First-principles data

With HISS, we obtain for a Se vacancy with added N near the interface of amorphous HfO2 on monolayer WSe2 (1.6 Å into the monolayer WSe2 from interface 1) (remark: one site in one model; shallow levels aren't counted) a most stable charge state for E_F at the valence band maximum of monolayer WSe2 of 0.00 e and an equilibrium charge state (E_F at the 1L-WSe2 CBM) of -1 e.